Calculated properties

* AuCu2 in No. 139: HISS+SOC electronic density of states near the Fermi level (within about 0.2 eV) 0.222 states/eV per atom, Fermi velocity averaged over the Fermi surface 13.18 10⁵ m/s
* Cr in No. 229, (311)-oriented surface, 11.5 Å thick film: DFT-r2SCAN electronic density of states near the Fermi level (within about 0.2 eV) 0.709 states/eV per atom
* CaZnAl in Imm2: BLYP electronic density of states near the Fermi level (within about 0.2 eV) 0.413 states/eV per atom
* cubic Rb3Bi, (110)-oriented surface, 9.5 Å thick film: DFT-PBEsol electronic density of states near the Fermi level (within about 0.2 eV) 0.810 states/eV per atom
* Ni6In2N in No. 225, (111)-oriented surface, 13.0 Å thick film: DFT (LDA) electronic density of states near the Fermi level (within about 0.2 eV) 0.781 states/eV per atom
* RuNi4Al5 in No. 12, (110)-oriented surface, 7.7 Å thick film: TM electronic density of states near the Fermi level (within about 0.2 eV) 0.503 states/eV per atom
* ZrMoGe in No. 62, (010)-oriented surface, 5.3 Å thick film: DFT-PBEsol electronic density of states near the Fermi level (within about 0.2 eV) 0.966 states/eV per atom
* TiAu2Al in No. 225: DFT-PBEsol electronic density of states near the Fermi level (within about 0.2 eV) 0.569 states/eV per atom, Fermi velocity averaged over the Fermi surface 4.229 10⁵ m/s
* Co3Cu in No. 166, (11-20)-oriented surface, 7.4 Å thick film: DFT-r2SCAN electronic density of states near the Fermi level (within about 0.2 eV) 0.778 states/eV per atom, spin polarization near the Fermi level -55.87 %, maximum atom-resolved spin moment 2.080 Bohr magnetons
* Fe2Co2Ni in I4mm, (100) surface, 3.7 Å film: DFT-PBEsol electronic density of states near the Fermi level (within about 0.2 eV) 1.179 states/eV per atom, spin polarization near the Fermi level -71.89 %, maximum atom-resolved spin moment 2.802 Bohr magnetons
* Ti5Ru4Ga in P4/mmm, (110) surface, 4.3 Å film: DFT (LDA) electronic density of states near the Fermi level (within about 0.2 eV) 0.902 states/eV per atom
* Ta4In in No. 87, (001)-oriented surface, 3.5 Å thick film: DFT-HSE06 (remark: doubtful) electronic density of states near the Fermi level (within about 0.2 eV) 0.729 states/eV per atom